DFT results

| Compound | Space group | System | experimental value | Method | Remark | Result |
|---|---|---|---|---|---|---|
| beta-MgMoO₄ | C2/m | - | formation enthalpy = -1400.1 kJ/mol (298 K) | r2SCAN meta-GGA | - | E_form -2.51 eV/atom |
| Ge3AsTe6 | P21/m | - | - | r²SCAN+D4 | - | mean atomic volume 29.2 Å^3/atom |
| ordered RuGe₀.₅Si₀.₅ | Fm3̄m | - | - | r2SCAN meta-GGA | - | rigidity modulus 98 GPa; elastic modulus (E) 261 GPa |
| Mg3Ni4O8 | R-3m | - | - | r²SCAN+U | - | mean atomic volume 9.6 Å^3/atom |
| Mg-Ru-Ga compound MgRu₄Ga₁₁ | P2/m | - | - | r2SCAN meta-GGA | - | D_calc 7.03 g/cm³; ΔE vs. competing phases 32 meV/atom; cohesion energy 3.99 eV/atom; density of states at the Fermi level 0.26 per eV per atom |
| Mg₄PoSe₃ | P6̄m2 | - | - | r²SCAN+rVV10 | - | mean atomic volume 22.3 Å^3/atom |
| (100) RbBiSiO₅ surface | Pna2₁ | on: anion | - | r2SCAN meta-GGA | - | E_ads(H) on an anion -2.18 eV |
| Zr2RhB5 | R-3m | (0001) surface | - | r2SCAN meta-GGA | - | γ_surf 1.79 J/m2 |
| GaTi₆VO₁₆ (gallium titanium vanadium oxide) | Pm | - | - | r²SCAN+rVV10 | - | E_form -3.10 eV/atom |
| Mn₈Co₁₃As₈ (manganese cobalt arsenide) | I4̄m2 | - | - | r2SCAN meta-GGA | - | E_form -0.19 eV/atom |
| K₂BaO₂ (potassium barium oxide) | P3̄m1 | (0001) surface | - | r2SCAN meta-GGA | - | E_vac − E_VBM (semilocal DFT) 1.39 eV; electron affinity (semilocal DFT) -1.37 eV |
| BaMn(BO3)2 | R-3 | - | - | r²SCAN+rVV10 | - | rigidity modulus 49 GPa; elastic modulus (E) 130 GPa |
| Ag2InGaO4 | P-3m1 | - | - | r²SCANh | - | mean atomic volume 13.2 Å^3/atom |
| YPS₄ | I4₁/acd | - | - | r²SCAN+rVV10 | - | stabilisation energy of the self-trapped hole relative to the delocalised hole 0.18 eV; hole polaron level above the VBM 0.92 eV |
| (100) Na₂Tl₅Ag₃Mg₂Hg₂S₁₄ surface | C222 | - | - | r2SCAN meta-GGA | - | γ_surf 0.28 J/m2 |
| Ra₂P (radium phosphide) | I4/mmm | (001) surface | - | r²SCAN+D4 | perhaps lowered by a distortion | γ_surf 0.25 J/m2 |
| Zr-Fe-Ni compound Zr₂Fe₃Ni | P6₃/mmc | - | - | r2SCAN meta-GGA | the magnetic order is undecided | maximum local magnetic moment 2.50 μB; μ0M 0.00 T; magnitude of the spin polarisation of the Fermi-level density of states 0.00 %; FM stabilisation energy against the most favourable competing order -1 meV per magnetic atom |
| NbSbO₅ | Cc | neutral missing O atom (v_O), in the oxygen-rich limit | - | r2SCAN meta-GGA | - | formation energy 1.18 eV |
| BaSnF₆ (barium tin fluoride) | R3̄ | - | - | r2SCAN meta-GGA | - | rigidity modulus 26 GPa; elastic modulus (E) 65 GPa |
| Zr-Cu-Cd compound ZrCu₄Cd | F4̄3m | (111) surface | - | r2SCAN meta-GGA | on the Cd side of (111), C next to Cd and Zr, H to Cu and Zr | r²SCAN co-adsorption energy of adjacent CH₄ fragments 0.52 eV |
| Ti-Zn-Ga compound TiZnGa₂ | P4/mmm | - | - | BEEF-vdW | - | E_form -0.34 eV/atom |
| InIr2O6 | Cmmm | - | - | SCAN | - | mean atomic volume 11.4 Å^3/atom |
| Na3Cu26 | P21/m | - | - | r²SCAN+rVV10 | - | mean atomic volume 13.6 Å^3/atom |
| Hg2Ta2O7 | Fd-3m | (110) surface | - | r²SCAN+rVV10 | may be polar | γ_surf 1.50 J/m2 |